First-principles data

Crystal	Symmetry	System	Method	Remark	Isotropic hyperfine coupling constant of ¹⁷⁷Hf [MHz]	Axial part (A∥ − A_iso)/2 of the ¹⁷⁷Hf hyperfine tensor [MHz]
monoclinic hafnium oxide	P2₁/c	N_O–Ti_Hf complex, charge +2, spin 1/2, on the O site with 3 Hf at a mean 2.08 Å, about C1 symmetry, nucleus: Hf with 7 O at 2.02 to 2.25 Å, 3.04 Å from the atom with the most spin	r2SCAN on HSE06 geometries	hardly checked against measurements for such a metal; the isotropic part lacks core polarization	30.4	2.71